According to DFT (r2SCAN), the Ta<sub>2</sub>ReOs<sub>4</sub>GeB<sub>2</sub>(210) surface (space group P4/mbm) has an E<sub>surf</sub> of 3.00 J/m2.

According to DFT (r2SCAN), Y12ScMg45 (space group R3m) has an E<sub>f</sub> of -0.06 eV per atom.

At the DFT-PBEsol level, Ac12Mg8Ir5 (space group F-43m) shows an E<sub>f</sub> of -0.24 eV per atom.

At the DFT (r2SCAN) level, Sr<sub>8</sub>Zr<sub>6</sub>TaMoO<sub>24</sub> (space group P-1) shows a density of 5.79 g/cc, an E<sub>compound</sub> − E<sub>competing</sub> phases of 14 meV atom⁻¹ and an E<sub>coh</sub> of 6.67 eV per atom.

At the DFT (r2SCAN) level, the YNi<sub>4</sub>P<sub>4</sub>(101) surface (space group P4/mmm) (without spin polarization) shows an E<sub>surf</sub> of 1.18 J/m2.

At the r2SCAN+rVV10, against HSE06's band edges level, the Sb<sub>Te</sub> defect in Li<sub>2</sub>Te (space group Pnma) shows a donor energy level below the bottom of the conduction band of 2.53 eV, a dopant acceptor ionization energy E<sub>A</sub> − E<sub>V</sub> of 0.83 eV and a deepest defect level measured from the nearest band edge of 0.83 eV.

At the DFT (r2SCAN) level, Pt<sub>4</sub>Cu<sub>3</sub>Au<sub>12</sub> (space group P6<sub>3</sub>/m) shows a theoretical energy band gap of 0.00 eV.

At the hybrid DFT (HSE06) level, HfVO<sub>3</sub> (space group R-3) shows an E<sub>f</sub> of -3.11 eV per atom.

According to DFT (r2SCAN), the Vac<sub>Mg</sub><sup>×</sup> defect in L12 MgPt<sub>3</sub> has a net magnetic moment of the vacancy supercell relative to the pristine supercell of 0.00 Bohr magnetons.

According to hybrid DFT (HSE06), La6Sc4Ga3Al2O21(BO3) (space group C2) has an E<sub>f</sub> of -3.24 eV per atom.

At the DFT (r2SCAN) level, the VNi<sub>4</sub>Pt<sub>6</sub>Au<sub>3</sub>(001) surface (space group P4/mmm) (slab: large) shows a r2SCAN-calculated oxygen adsorption energy ΔE_O of 2.68 eV, a DFT-r2SCAN OOH adsorption energy of 4.23 eV and a r²SCAN adsorption energy difference ΔE_O − ΔE_OOH of -1.55 eV.

At the DFT (r2SCAN) level, AlCrO<sub>3</sub> (space group R-3) shows a net magnetization of 0.00 μ_B/atom.